DFT results

Cs2KNbBr6 in C2/m was studied in HSE06, where its calculated least direct gap equals 1.75 eV.
LiTlSrCl4 in P2_1/m was studied in HSE06, where its calculated least direct gap equals 5.65 eV, its calculated band gap with spin-orbit coupling equals 5.11 eV and its calculated least direct gap with spin-orbit coupling equals 5.33 eV.
Ba2ZnNpO6 in Fm-3m was studied in HSE06, where its calculated least direct gap equals 3.75 eV.
K3Y2ScO6 in C2/m was studied in HSE06, where its calculated least direct gap equals 5.64 eV and its calculated band gap with spin-orbit coupling equals 5.48 eV.
Within HSE06, SnCl4·2H2O in Pbcn is found to have a calculated least direct gap of 4.28 eV, a calculated band gap with spin-orbit coupling of 4.28 eV and a calculated least direct gap with spin-orbit coupling of 4.28 eV.
Rb2TiCl4 in I4/mmm was studied in HSE06, where its calculated least direct gap equals 2.74 eV.
Within HSE06, CuCr(NH3)4O4 in C2/c is found to have a calculated least direct gap of 3.42 eV.
Within HSE06, K2TeClF5 in P2_1/c is found to have a calculated least direct gap of 6.08 eV, a calculated band gap with spin-orbit coupling of 5.93 eV and a calculated least direct gap with spin-orbit coupling of 5.93 eV.
Within GW (G₀W₀@r2SCAN), RbHoSe2 in R-3m (remark: 4f levels left out) is found to have a calculated least direct gap of 4.39 eV, a quasiparticle weight at valence top of 0.79 and a quasiparticle weight at conduction bottom of 0.81.
Mg4SnGe in R-3m was studied in HSE06, where its calculated least direct gap equals 0.73 eV, its calculated band gap with spin-orbit coupling equals 0.12 eV and its calculated least direct gap with spin-orbit coupling equals 0.57 eV.
Within HSE06, ZnSe2O5 in Pbcn is found to have a calculated least direct gap of 4.41 eV and a calculated band gap with spin-orbit coupling of 4.41 eV.
Rb2Tl2Se2S in C2/m was studied in HSE06, where its calculated least direct gap equals 0.65 eV, its calculated band gap with spin-orbit coupling equals 0.47 eV and its calculated least direct gap with spin-orbit coupling equals 0.62 eV.
Within HSE06, MgMn5O8 in I-4m2 is found to have a calculated least direct gap of 2.80 eV.
Within HSE06, RbCu2H3 in Cmcm is found to have a calculated least direct gap of 2.85 eV and a calculated band gap with spin-orbit coupling of 2.72 eV.
Within HSE06, Rb2NbOCl5 in I4mm is found to have a calculated least direct gap of 3.23 eV and a calculated band gap with spin-orbit coupling of 3.16 eV.
Ba2SrAl2Sb4 in C2/m was studied in HSE06, where its calculated least direct gap equals 0.31 eV, its calculated band gap with spin-orbit coupling equals 0.22 eV and its calculated least direct gap with spin-orbit coupling equals 0.26 eV.